First-principles data

| crystal | space group | case | theory | result |
|---|---|---|---|---|
| CuAs2 | Pca2_1, No. 29 | temperature: 300 | derived from AMSET without the carriers' screening of phonons (r²SCAN's bands fitted to HSE06's, with spin-orbit coupling), and from the phonons' Boltzmann equation (r²SCAN) | figure of merit zT at 600 K and optimal electron doping, with κl scaled from its 300 K value 1.73 |
| AgI | F-43m | - | r²SCAN+rVV10 with the gap of HSE06, with independent particles | film extinction coefficient at 193 nm 1.27; refractive index n of the film at 193 nm 2.81 |
| Ti3GeO8 | P-4m2, No. 115 | gap: G0W0 | the Bethe-Salpeter equation (on r²SCAN's bands) | BSE binding energy of the lowest singlet exciton 0.327 eV; splitting between the lowest singlet and the lowest bright exciton 108 meV; E(first non-dark singlet) − E(S1) 6 meV; total oscillator strength f_tot of the first bright exciton 1.25 per nm³; first bright exciton's oscillator strength in its most strongly absorbed polarisation 1.9 per nm³; exciton singlet–triplet splitting 27.0 meV |
| AlGe2Te | P-3m1, No. 164 | - | HSE06 | calculated smallest valence-to-conduction band separation at the same k-point 1.19 eV; calculated energy gap including spin-orbit interaction 1.11 eV |